Simulation summary

| Formula | Symmetry | Case | Method | Remark | Result |
|---|---|---|---|---|---|
| zinc-blende SiGe | F-43m | Zn on Si's site, an ordered alloy, net spin 2 μB at charge 0 and 1 μB at charge -1 | HISS | the spin is unsure; the carrier changes its orbital on the way; a real capture probably passes through an excited state; from an extrapolated curve; such barriers missed their lab check, and real ones can be far lower | classical capture barrier from the configuration-coordinate curves (hole capture at charge -1) 0.17 eV |
| reaction Rh(CH2CHCH)* → Rh* + CH2CHCH* on Al/Rh-terminated RhAl(110) precovered with 11.9 Al per nm² | - | in-plane cell area 1.01 nm² | optB88-vdW//rev-vdW-DF2 | this method puts whole depositions too far uphill | reaction energy (each species adsorbed separately) -0.44 eV |
| zincblende BN | - | carbon at the boron position paired with a boron vacancy, charge 0, spin 1, about Cs symmetry, nucleus: B with 4 N at 1.51 to 1.60 Å, 4.01 Å from the atom with the most spin, mean of 2 alike | hybrid DFT (HSE06) | in a test radical the isotropic part was over 25% off the all-electron value | principal ¹¹B hyperfine value (smallest in size) -4.89 MHz; principal ¹¹B hyperfine value (middle in size) -8.81 MHz; principal ¹¹B hyperfine value (largest in size) -9.58 MHz; core-polarization part of the isotropic ¹¹B hyperfine coupling 0.68 MHz |
| Al₇BN₈ | Cm | tungsten at the boron position, ordered phase of the alloy | DD-RSH-CAM | - | emission width at 300 K (electron capture at charge +2) 0.69 eV |
| clean GaAs(111)A-2×2 | - | reaction AsH3(g) → AsH2* + H* (dissociative adsorption; AsH2 goes to the Ga atom and H to the As atom) at two bonded surface atoms (bare Ga and bare As), 1.66 nm² cell | RPBE//r2SCAN+rVV10 | not checked against measurements | adsorption energy before reaction (negative if bound) 0.04 eV; reaction energy (from the separated reactants to the product) 0.03 eV |
| unsupported ultrathin film of rutile-phase TiO₂ (P42/mnm) consisting of 6 cation planes parallel to (110) | - | (2×1) surface supercell, unpassivated, 1 Zn_Ti + 1 V_O per 38 Å², dopants in the top cation layer | r2SCAN on r2SCAN+rVV10 geometries | the same calculation in r2SCAN+rVV10 missed its lab check | segregation energy from the film's middle (negative if favorable) -0.322 eV per Zn |
| amorphous In-Zn oxide (In:Zn = 1:2) | - | O atom (bonded to 2 In and 2 Zn at 1.95 to 2.21 Å), defect-free, quenched sample 3 | LAK on r2SCAN geometries | such values missed their lab check; a learned potential made the glass | quadrupole coupling C_Q of ¹⁷O -1.38 MHz |
| IrO₂ | P4₂/mnm | hafnium diffusion by exchange with a vacancy, substitutional on the Ir site, paired with an Ir vacancy, chemical potentials limited by the elemental phases or spontaneous vacancy formation, competing compounds neglected | PBEsol on r2SCAN geometries | the same calculation in r2SCAN missed its lab check; a structure wasn't relaxed in its final electronic state; diffusion in real samples may be far faster | activation energy of diffusion with equilibrium vacancies (Ir-rich) 7.64 eV; activation energy of diffusion with equilibrium vacancies (O-rich) 4.98 eV |
| V_O defect in the interface region of a-La₂O₃ on a-HfO₂ | - | at a depth of 0.4 Å in amorphous HfO₂ from interface 2, with 3 Hf and 1 La nearest neighbors | HISS | one site in one model; not converged with the cell's size; a lower structure may be missing; the same calculation in HSE06 missed its lab check | transition level above valence band of amorphous La2O3 (+2/0) 4.20 eV |
| C-type (bixbyite) Y₂O₃(111) without adsorbates | - | surface O atom (bonded to H and 3 Y; 0.2 Å above the adsorbate-free surface's top heavy atom) beside reacted HCOOH (split into CHO2 (on Y) and H (on O)), θ = 0.52 nm⁻² | r2SCAN ΔSCF on r2SCAN+rVV10 geometries | its lab check passed, but had no case like this; other products may be lower | core-level O 1s binding energy (from the vacuum level of the adsorbate-free surface, calibrated to one measured line) 536.53 eV; core-level O 1s binding-energy shift (relative to the substrate's own line) 2.73 eV; initial-state part of the O 1s shift (relative to the substrate's own line) 1.34 eV; final-state (screening) part of the O 1s shift (relative to the substrate's own line) 1.39 eV |
| amorphous In-Ga-Zn oxide (In:Ga:Zn = 1:2:1) | - | O atom (bonded to 2 In and 1 Ga; 3.56 Å from the defect) at interstitial H (charge +1; as a hydroxyl; nearest metals Ga at 2.4 Å, Ga at 2.4 Å, Zn at 2.6 Å, Zn at 2.7 Å and In at 2.8 Å) | DFT (r2SCAN) | not checked against measurements; a learned potential made the glass; without the cell's charged background, about 0.2 eV higher per unit of positive charge; with the core hole its sign may differ | initial-state O 1s binding-energy shift (relative to its element's mean in the defect-free film) -0.16 eV; initial-state O 1s binding-energy shift (relative to the same atom without the defect) 0.08 eV |
| polar Pca2₁ ZrO₂ containing Ca on 6.25% of cation sites together with compensating O-site vacancies on 3.12% of O sites | - | in-plane lattice fixed to the polar phase's (001) plane at 0% biaxial strain, most stable orientation of this phase, one Zr₃₀Ca₂O₆₂ special quasirandom structure | r2SCAN+rVV10 | not checked against measurements; the best-oriented polar phase is strongly distorted | shortest edge of the pseudocubic cell 5.091 Å; middle edge of the pseudocubic cell 5.136 Å; longest edge of the pseudocubic cell 5.221 Å |
| gas-phase insertion pathway from Si(CH₃)₄ + SiCl₂ to CH₃Si(CH₃)₂SiCl₂CH₃ | - | - | transition-state theory with Eckart tunneling on r2SCAN-D4//ωB97X-D3(BJ) | the same calculation in ωB97M-V missed its lab check on rates; may be far slower at low pressure | log10 of the rate constant in cm³ molecule⁻¹ s⁻¹ (100 °C, high-pressure limit) -27.4; log10 of the rate constant in cm³ molecule⁻¹ s⁻¹ (200 °C, high-pressure limit) -24.8; log10 of the rate constant in cm³ molecule⁻¹ s⁻¹ (300 °C, high-pressure limit) -23.0; log10 of the rate constant in cm³ molecule⁻¹ s⁻¹ (400 °C, high-pressure limit) -21.8 |
| thermal ALD of MoSi2 on Mo/Si-terminated tetragonal MoSi2(110) from MoF6, then SiH2I2 | - | doses: 10 Pa for 2 s then 100 Pa for 10 s, with 5 s purges | a mean-field microkinetic model on rev-vdW-DF2 (worse than guessing on published processes) | this model missed its lab check; some by-products' volatility is assumed; saturation is unsure, as dense layers rebuild the surface; by-products leave only because the model's crowding weakens their binding; self-limited growth; the amount may depend on the film's assumed reach | net Mo growth per cycle (200 °C) 2.2 atoms/nm²; net Si growth per cycle (200 °C) 4.4 atoms/nm²; net Mo growth per cycle (300 °C) 5.0 atoms/nm²; net Si growth per cycle (300 °C) 10 atoms/nm²; net Mo growth per cycle (400 °C) 9.7 atoms/nm²; net Si growth per cycle (400 °C) 19 atoms/nm² |
| non-crystalline La₂Si₂O₇ | - | reaction Si-O + NH3 → Si-NH2 + H-O of one molecule with one Si-O bond, at one 1.63 Å bond of the attacked SiO4 unit, selected for low transition-state energy, the leaving O bound to 1 Si and 2 La at 100° and 130° from the bond | rev-vdW-DF2 on r2SCAN+rVV10 geometries | barely checked against measurements; a learned potential made the glass; other bonds change too; probably about 0.2 eV too low, to judge by coupled cluster on molecules; the search is unsure in glasses with a metal; the highest of 3 saddles; includes the molecule's move from another atom, where it may react more easily | activation barrier (from the molecule's lowest state beside the bond) 0.89 eV |
| the gas-phase dissociative electron attachment e⁻ + Zr(OMe)4(OMe2) → Zr(OMe)4⁻ + Me2O | - | - | B2GP-PLYP-D3(BJ)//ωB97X-D3(BJ) | not checked against measurements | thermochemical threshold energy at 0 K 1.10 eV |